Relaxed structures from a DFT study of the ligand transfer F* + Al(CH3)2(OCH3) → OCH3* + AlF(CH3)2, which hands OCH3 to a top Li atom (originally bonded to 5 F) on LiF(100)

They can include metastable forms and reference structures, such as a clean host or a free molecule. Learned potentials proposed many of the starting structures, and made any amorphous part.

A slab (AlC3F75H9Li75O), relaxed in r2SCAN+rVV10 with the first 60 atoms held:
164
Lattice="11.5842 0 0 -5.4514 10.2214 0 0 0 25" pbc="T T F"
F 0 0 6
F 2.726 0.682 6.001
F 5.452 1.363 6.001
F 8.177 2.044 6.001
F -0.681 2.726 6
F 2.045 3.407 6.001
F 4.77 4.088 6
F 7.496 4.77 6
F -1.363 5.451 6
F 1.363 6.133 6.001
F 4.089 6.814 6
F 6.814 7.496 6
F -2.044 8.177 6
F 0.682 8.859 6
F 3.407 9.54 6
Li 7.155 0.34 6.057
Li 9.881 1.022 6.057
Li 1.022 1.703 6.057
Li 3.748 2.385 6.057
Li 6.473 3.066 6.057
Li 9.199 3.748 6.058
Li 0.341 4.429 6.057
Li 3.066 5.111 6.057
Li 5.792 5.792 6.057
Li -3.066 6.473 6.057
Li -0.341 7.155 6.058
Li 2.385 7.836 6.057
Li 5.111 8.518 6.057
Li -3.748 9.199 6.057
Li -1.022 9.881 6.058
Li 0 0 7.998
F 7.155 0.341 8.009
Li 2.725 0.681 7.998
F 9.881 1.022 8.008
Li 5.451 1.363 7.999
F 1.023 1.704 8.008
Li 8.177 2.044 7.998
F 3.748 2.385 8.009
Li -0.682 2.725 7.998
F 6.474 3.067 8.008
Li 2.044 3.407 7.998
F 9.2 3.748 8.008
Li 4.77 4.088 7.998
F 0.341 4.429 8.008
Li 7.495 4.77 7.998
F 3.067 5.111 8.009
Li -1.363 5.451 7.998
F 5.793 5.792 8.008
Li 1.363 6.133 7.998
F -3.066 6.474 8.008
Li 4.088 6.814 7.998
F -0.34 7.155 8.008
Li 6.814 7.495 7.998
F 2.385 7.837 8.009
Li -2.045 8.177 7.998
F 5.111 8.518 8.008
Li 0.681 8.858 7.998
F -3.747 9.199 8.008
Li 3.407 9.54 7.998
F -1.022 9.881 8.008
Li 7.147 0.343 9.992
F 2.725 0.681 9.99
Li 9.883 1.026 9.989
F 5.457 1.361 9.996
Li 1.025 1.703 9.993
F 8.178 2.038 9.996
Li 3.747 2.386 9.993
F -0.685 2.719 9.993
Li 6.474 3.069 9.994
F 2.044 3.408 9.989
Li 9.198 3.75 9.993
F 4.77 4.09 9.99
Li 0.342 4.431 9.992
F 7.497 4.769 9.99
Li 3.068 5.113 9.997
F -1.361 5.451 9.989
Li 5.789 5.793 9.997
F 1.366 6.138 9.996
Li -3.064 6.473 9.993
F 4.087 6.822 9.999
Li -0.34 7.158 9.998
F 6.81 7.5 9.996
Li 2.379 7.827 9.998
F -2.043 8.177 9.991
Li 5.116 8.511 9.991
F 0.689 8.861 10
Li -3.745 9.2 9.994
F 3.406 9.539 9.988
Li -1.02 9.877 9.999
F 6.127 10.219 9.997
Li 3.394 9.523 11.901
F 7.182 0.332 12.014
Li 2.727 0.681 11.986
F 9.866 0.998 12.002
Li 5.444 1.366 11.987
F 1.019 1.704 11.97
Li 8.174 2.046 11.995
F 3.745 2.387 11.97
Li -0.677 2.734 11.976
F 6.472 3.066 11.973
Li 2.044 3.409 11.984
F 9.202 3.746 11.97
Li 4.769 4.092 11.985
F 0.336 4.42 11.963
Li 7.497 4.771 11.984
F 3.067 5.109 11.974
Li -1.359 5.455 11.987
F 5.798 5.795 11.971
Li 1.364 6.136 11.995
F -3.063 6.472 11.97
Li 4.074 6.825 12.02
F -0.34 7.155 11.977
Li 6.823 7.491 11.986
F 2.398 7.856 12.016
Li -2.038 8.178 11.989
F 5.089 8.537 12.013
Li 0.698 8.852 12.022
F -3.748 9.197 11.975
F -1.021 9.886 11.973
Li -5.448 10.22 11.994
Li 9.935 1.114 13.932
Li 1.043 1.703 13.927
Li 3.745 2.388 13.931
Li 6.471 3.085 13.937
Li 9.19 3.768 13.926
Li 0.335 4.42 13.922
Li 3.077 5.09 13.933
Li 5.794 5.78 13.926
F 1.328 6.07 13.949
Li -3.061 6.473 13.931
Li -3.731 9.205 13.938
Li -1.029 9.874 13.935
F 0.001 0.009 13.96
Li 7.064 0.413 13.987
F 2.725 0.678 13.978
F 5.431 1.384 13.973
F 8.186 2.056 13.957
F -0.673 2.738 13.981
F 2.05 3.395 13.981
F 4.771 4.09 13.98
F 7.493 4.771 13.979
F -1.376 5.449 13.98
F 4.12 6.808 13.962
Li -0.355 7.156 13.951
F 6.84 7.489 13.978
F -2.043 8.178 13.98
Li 5.211 8.467 13.97
F 0.673 8.883 13.966
Li 2.271 7.67 14.166
F 3.437 9.603 14.387
O 2.428 7.816 16.117
Al 3.279 9.348 16.202
H 6.616 0.668 16.292
H 2.171 5.802 16.426
H 5.713 8.387 16.356
H 8.062 1.602 16.667
H 3.829 6.384 16.694
C 7.595 0.62 16.783
C 2.767 6.64 16.808
H 5.704 10.097 16.76
C 5.127 9.172 16.851
H 7.374 0.503 17.85
H 2.556 6.726 17.88
H 5.128 8.91 17.915

A slab (AlC3F75H9Li75O), relaxed in r2SCAN+rVV10 with the first 60 atoms held:
164
Lattice="11.5842 0 0 -5.4514 10.2214 0 0 0 25" pbc="T T F"
F 0 0 6
F 2.726 0.682 6.001
F 5.452 1.363 6.001
F 8.177 2.044 6.001
F -0.681 2.726 6
F 2.045 3.407 6.001
F 4.77 4.088 6
F 7.496 4.77 6
F -1.363 5.451 6
F 1.363 6.133 6.001
F 4.089 6.814 6
F 6.814 7.496 6
F -2.044 8.177 6
F 0.682 8.859 6
F 3.407 9.54 6
Li 7.155 0.34 6.057
Li 9.881 1.022 6.057
Li 1.022 1.703 6.057
Li 3.748 2.385 6.057
Li 6.473 3.066 6.057
Li 9.199 3.748 6.058
Li 0.341 4.429 6.057
Li 3.066 5.111 6.057
Li 5.792 5.792 6.057
Li -3.066 6.473 6.057
Li -0.341 7.155 6.058
Li 2.385 7.836 6.057
Li 5.111 8.518 6.057
Li -3.748 9.199 6.057
Li -1.022 9.881 6.058
Li 0 0 7.998
F 7.155 0.341 8.009
Li 2.725 0.681 7.998
F 9.881 1.022 8.008
Li 5.451 1.363 7.999
F 1.023 1.704 8.008
Li 8.177 2.044 7.998
F 3.748 2.385 8.009
Li -0.682 2.725 7.998
F 6.474 3.067 8.008
Li 2.044 3.407 7.998
F 9.2 3.748 8.008
Li 4.77 4.088 7.998
F 0.341 4.429 8.008
Li 7.495 4.77 7.998
F 3.067 5.111 8.009
Li -1.363 5.451 7.998
F 5.793 5.792 8.008
Li 1.363 6.133 7.998
F -3.066 6.474 8.008
Li 4.088 6.814 7.998
F -0.34 7.155 8.008
Li 6.814 7.495 7.998
F 2.385 7.837 8.009
Li -2.045 8.177 7.998
F 5.111 8.518 8.008
Li 0.681 8.858 7.998
F -3.747 9.199 8.008
Li 3.407 9.54 7.998
F -1.022 9.881 8.008
F 0.002 -0.001 9.989
Li 7.155 0.338 9.993
F 2.73 0.687 9.995
Li 9.885 1.02 9.992
F 5.45 1.369 9.996
Li 1.023 1.707 9.998
F 8.174 2.047 9.994
Li 3.742 2.38 9.992
F -0.68 2.726 9.991
Li 6.479 3.064 9.99
F 2.052 3.409 10
Li 9.202 3.749 9.994
F 4.769 4.089 9.988
Li 0.343 4.428 9.999
F 7.489 4.769 9.996
Li 3.057 5.116 9.998
F -1.364 5.45 9.991
Li 5.793 5.799 9.992
F 1.367 6.131 9.997
Li -3.064 6.473 9.994
F 4.09 6.807 9.999
Li -0.341 7.155 9.994
F 6.811 7.489 9.995
Li 2.387 7.836 9.998
F -2.047 8.178 9.987
Li 5.108 8.516 9.997
F 0.682 8.86 9.99
Li -3.748 9.2 9.992
F 3.409 9.539 9.99
Li -1.021 9.879 9.994
Li 4.751 4.099 11.902
Li 0.003 0 11.986
F 7.16 0.344 11.97
Li 2.722 0.676 11.986
F 9.884 1.021 11.971
Li 5.451 1.36 11.992
F 1.026 1.7 11.973
Li 8.19 2.037 11.978
F 3.767 2.407 12.012
Li -0.674 2.726 11.987
F 6.45 3.081 12
Li 2.055 3.42 12.021
F 9.198 3.742 11.971
F 0.339 4.429 11.978
Li 7.497 4.772 11.993
F 3.085 5.1 12.016
Li -1.361 5.452 11.988
F 5.781 5.766 12.013
Li 1.364 6.131 11.995
F -3.071 6.473 11.974
Li 4.08 6.799 12.02
F -0.35 7.161 11.963
Li 6.817 7.502 11.985
F 2.384 7.84 11.975
Li -2.046 8.178 11.985
F 5.116 8.518 11.972
Li 0.68 8.858 11.985
F -3.747 9.198 11.969
Li 3.411 9.536 11.984
F -1.024 9.883 11.972
Li 7.157 0.327 13.928
Li 9.886 1.02 13.933
Li 1.009 1.703 13.935
Li 6.566 3.01 13.927
Li 9.214 3.753 13.928
Li -3.049 6.472 13.939
Li -0.355 7.162 13.924
Li 2.381 7.856 13.934
Li 5.106 8.534 13.927
Li -3.744 9.197 13.934
Li -1.013 9.865 13.94
F 11.581 0.002 13.981
F 2.719 0.652 13.975
F 5.465 1.362 13.952
F 8.192 2.036 13.983
Li 3.699 2.278 13.983
F -0.684 2.725 13.981
F 2.046 3.379 13.965
Li 0.33 4.422 13.95
F 7.497 4.76 13.96
F -1.373 5.446 13.981
Li 5.856 5.885 13.974
F 1.303 6.173 13.955
F 4.112 6.835 13.964
F 6.834 7.514 13.98
F -2.038 8.172 13.979
F 0.681 8.87 13.981
F 3.407 9.544 13.983
Li 2.887 5.201 14.17
F 4.826 4.051 14.379
O 3.096 5.127 16.119
Al 4.581 4.195 16.197
H 3.474 1.824 16.306
H 6.241 6.217 16.345
H 3.478 7.136 16.507
H 5.203 1.703 16.617
H 1.786 6.612 16.666
C 4.324 2.335 16.773
H 7.068 4.722 16.76
C 6.112 5.247 16.842
C 2.827 6.311 16.829
H 4.114 2.318 17.848
H 5.979 5.482 17.904
H 2.967 6.183 17.909

A slab (CF74H3Li75O), relaxed in r2SCAN+rVV10 with the first 60 atoms held:
154
Lattice="11.5842 0 0 -5.4514 10.2214 0 0 0 25" pbc="T T F"
F 0 0 6
F 2.726 0.682 6.001
F 5.452 1.363 6.001
F 8.177 2.044 6.001
F -0.681 2.726 6
F 2.045 3.407 6.001
F 4.77 4.088 6
F 7.496 4.77 6
F -1.363 5.451 6
F 1.363 6.133 6.001
F 4.089 6.814 6
F 6.814 7.496 6
F -2.044 8.177 6
F 0.682 8.859 6
F 3.407 9.54 6
Li 7.155 0.34 6.057
Li 9.881 1.022 6.057
Li 1.022 1.703 6.057
Li 3.748 2.385 6.057
Li 6.473 3.066 6.057
Li 9.199 3.748 6.058
Li 0.341 4.429 6.057
Li 3.066 5.111 6.057
Li 5.792 5.792 6.057
Li -3.066 6.473 6.057
Li -0.341 7.155 6.058
Li 2.385 7.836 6.057
Li 5.111 8.518 6.057
Li -3.748 9.199 6.057
Li -1.022 9.881 6.058
Li 0 0 7.998
F 7.155 0.341 8.009
Li 2.725 0.681 7.998
F 9.881 1.022 8.008
Li 5.451 1.363 7.999
F 1.023 1.704 8.008
Li 8.177 2.044 7.998
F 3.748 2.385 8.009
Li -0.682 2.725 7.998
F 6.474 3.067 8.008
Li 2.044 3.407 7.998
F 9.2 3.748 8.008
Li 4.77 4.088 7.998
F 0.341 4.429 8.008
Li 7.495 4.77 7.998
F 3.067 5.111 8.009
Li -1.363 5.451 7.998
F 5.793 5.792 8.008
Li 1.363 6.133 7.998
F -3.066 6.474 8.008
Li 4.088 6.814 7.998
F -0.34 7.155 8.008
Li 6.814 7.495 7.998
F 2.385 7.837 8.009
Li -2.045 8.177 7.998
F 5.111 8.518 8.008
Li 0.681 8.858 7.998
F -3.747 9.199 8.008
Li 3.407 9.54 7.998
F -1.022 9.881 8.008
F 0 0 9.991
Li 7.155 0.341 9.992
F 2.727 0.683 9.995
Li 9.881 1.023 9.992
F 5.451 1.364 9.996
Li 1.022 1.702 9.993
F 8.175 2.046 9.994
Li 3.748 2.387 9.995
F -0.681 2.725 9.991
Li 6.472 3.069 9.996
F 2.047 3.407 9.996
Li 9.199 3.748 9.993
F 4.77 4.089 9.997
Li 0.341 4.429 9.993
F 7.494 4.77 9.995
Li 3.069 5.11 9.996
F -1.362 5.452 9.991
Li 5.791 5.791 9.995
F 1.366 6.131 9.994
Li -3.067 6.474 9.993
F 4.09 6.813 9.995
Li -0.34 7.155 9.992
F 6.813 7.494 9.994
Li 2.386 7.837 9.993
F -2.045 8.178 9.992
Li 5.111 8.518 9.993
F 0.681 8.858 9.991
Li -3.747 9.2 9.993
F 3.407 9.54 9.992
Li -1.023 9.879 9.993
Li 11.583 -0.001 11.987
F 7.156 0.34 11.972
Li 2.725 0.678 11.991
F 9.88 1.022 11.974
Li 5.451 1.356 11.989
F 1.021 1.702 11.975
Li 8.177 2.043 11.988
F 3.752 2.393 11.989
Li -0.683 2.726 11.987
F 6.465 3.072 11.986
Li 2.038 3.404 11.993
F 9.2 3.747 11.972
Li 4.771 4.09 12.005
F 0.341 4.43 11.974
Li 7.503 4.772 11.995
F 3.076 5.105 11.987
Li -1.362 5.451 11.986
F 5.788 5.785 11.987
Li 1.361 6.135 11.987
F -3.065 6.476 11.974
Li 4.088 6.82 11.994
F -0.34 7.155 11.974
Li 6.816 7.498 11.99
F 2.384 7.836 11.973
Li -2.044 8.176 11.986
F 5.113 8.52 11.974
Li 0.682 8.858 11.988
F -3.748 9.198 11.976
Li 3.407 9.542 11.985
F -1.024 9.879 11.974
Li 7.153 0.336 13.928
Li 9.874 1.026 13.927
Li 1.014 1.7 13.929
Li 3.738 2.366 13.922
Li 6.489 3.056 13.919
Li 9.203 3.752 13.929
Li 0.337 4.424 13.928
Li 3.052 5.119 13.92
Li 5.797 5.806 13.919
Li -3.057 6.473 13.93
Li -0.335 7.153 13.927
Li 2.385 7.84 13.928
Li 5.106 8.525 13.929
Li -3.751 9.198 13.929
Li -1.018 9.873 13.928
F -0.001 0 13.987
F 2.721 0.675 13.987
F 5.459 1.33 13.988
F 8.177 2.044 13.985
F -0.692 2.723 13.985
F 2.011 3.398 13.987
F 7.529 4.78 13.984
F -1.353 5.454 13.985
F 1.364 6.133 13.986
F 4.082 6.846 13.985
F 6.816 7.499 13.987
F -2.04 8.176 13.988
F 0.684 8.848 13.985
F 3.405 9.55 13.985
O 4.77 4.089 14.218
C 4.802 4.142 15.624
H 5.37 5.006 16.012
H 5.267 3.246 16.071
H 3.794 4.214 16.069

A slab (AlC3F75H9Li75O), relaxed in r2SCAN+rVV10 with the first 60 atoms held:
164
Lattice="11.5842 0 0 -5.4514 10.2214 0 0 0 25" pbc="T T F"
F 0 0 6
F 2.726 0.682 6.001
F 5.452 1.363 6.001
F 8.177 2.044 6.001
F -0.681 2.726 6
F 2.045 3.407 6.001
F 4.77 4.088 6
F 7.496 4.77 6
F -1.363 5.451 6
F 1.363 6.133 6.001
F 4.089 6.814 6
F 6.814 7.496 6
F -2.044 8.177 6
F 0.682 8.859 6
F 3.407 9.54 6
Li 7.155 0.34 6.057
Li 9.881 1.022 6.057
Li 1.022 1.703 6.057
Li 3.748 2.385 6.057
Li 6.473 3.066 6.057
Li 9.199 3.748 6.058
Li 0.341 4.429 6.057
Li 3.066 5.111 6.057
Li 5.792 5.792 6.057
Li -3.066 6.473 6.057
Li -0.341 7.155 6.058
Li 2.385 7.836 6.057
Li 5.111 8.518 6.057
Li -3.748 9.199 6.057
Li -1.022 9.881 6.058
Li 0 0 7.998
F 7.155 0.341 8.009
Li 2.725 0.681 7.998
F 9.881 1.022 8.008
Li 5.451 1.363 7.999
F 1.023 1.704 8.008
Li 8.177 2.044 7.998
F 3.748 2.385 8.009
Li -0.682 2.725 7.998
F 6.474 3.067 8.008
Li 2.044 3.407 7.998
F 9.2 3.748 8.008
Li 4.77 4.088 7.998
F 0.341 4.429 8.008
Li 7.495 4.77 7.998
F 3.067 5.111 8.009
Li -1.363 5.451 7.998
F 5.793 5.792 8.008
Li 1.363 6.133 7.998
F -3.066 6.474 8.008
Li 4.088 6.814 7.998
F -0.34 7.155 8.008
Li 6.814 7.495 7.998
F 2.385 7.837 8.009
Li -2.045 8.177 7.998
F 5.111 8.518 8.008
Li 0.681 8.858 7.998
F -3.747 9.199 8.008
Li 3.407 9.54 7.998
F -1.022 9.881 8.008
Li 7.153 0.342 9.992
F 2.722 0.674 9.992
Li 9.881 1.024 9.994
F 5.45 1.364 9.988
Li 1.021 1.705 9.993
F 8.178 2.045 9.99
Li 3.749 2.387 9.993
F -0.68 2.725 9.989
Li 6.475 3.068 9.997
F 2.046 3.407 9.989
Li 9.196 3.748 9.997
F 4.773 4.093 9.996
Li 0.344 4.429 9.993
F 7.494 4.778 9.999
Li 3.068 5.114 9.999
F -1.367 5.455 9.996
Li 5.786 5.783 9.998
F 1.364 6.133 9.991
Li -3.061 6.467 9.991
F 4.096 6.817 9.999
Li -0.338 7.156 9.994
F 6.813 7.494 9.988
Li 2.387 7.833 9.998
F -2.051 8.174 9.997
Li 5.102 8.52 9.992
F 0.68 8.858 9.99
Li -3.746 9.204 9.989
F 3.412 9.537 9.996
Li -1.02 9.88 9.993
F 6.133 10.215 9.996
Li 6.801 7.479 11.902
Li 11.581 0.002 11.994
F 7.151 0.342 11.97
Li 2.731 0.69 11.977
F 9.879 1.022 11.973
Li 5.451 1.365 11.987
F 1.025 1.702 11.97
Li 8.176 2.047 11.985
F 3.743 2.376 11.964
Li -0.681 2.727 11.983
F 6.474 3.065 11.974
Li 2.048 3.411 11.987
F 9.205 3.75 11.97
Li 4.771 4.092 11.995
F 0.343 4.428 11.971
Li 7.481 4.78 12.019
F 3.067 5.11 11.978
Li -1.354 5.446 11.984
F 5.804 5.812 12.017
Li 1.369 6.133 11.99
F -3.088 6.492 12.013
Li 4.105 6.808 12.023
F -0.341 7.152 11.974
F 2.385 7.841 11.974
Li -2.041 8.176 11.994
F 5.137 8.509 12.014
Li 0.683 8.858 11.985
F -3.763 9.175 12.002
Li 3.4 9.543 11.986
F -1.025 9.881 11.971
Li 7.152 0.342 13.931
Li 9.877 1.04 13.937
Li 1.012 1.724 13.926
Li 3.741 2.376 13.923
Li 6.484 3.046 13.933
Li 9.201 3.736 13.927
Li 0.346 4.429 13.932
Li -0.324 7.161 13.939
Li 2.378 7.829 13.935
Li -3.693 9.292 13.93
Li -1.001 9.879 13.929
F 0.008 0.012 13.957
F 2.734 0.694 13.982
F 5.456 1.351 13.981
F 8.177 2.045 13.981
F -0.685 2.726 13.979
F 2.031 3.405 13.981
F 4.735 4.026 13.951
F 7.527 4.763 13.962
Li 3.052 5.112 13.951
F -1.338 5.445 13.98
F 1.363 6.133 13.981
Li -2.967 6.423 13.969
F 4.079 6.838 13.967
F -2.043 8.186 13.958
Li 5.019 8.59 13.988
F 0.681 8.855 13.98
F 3.386 9.562 13.974
Li 5.679 5.627 14.166
F 6.845 7.561 14.382
O 5.843 5.777 16.117
Al 6.687 7.312 16.198
H 4.565 8.847 16.283
H 5.593 3.762 16.424
H -2.455 6.372 16.357
H 7.249 4.348 16.692
H 6.008 9.788 16.654
C 6.187 4.601 16.807
C -3.048 7.154 16.847
H -2.48 8.084 16.751
C 5.546 8.803 16.772
H 5.326 8.688 17.84
H 5.975 4.686 17.88
H -3.044 6.899 17.913
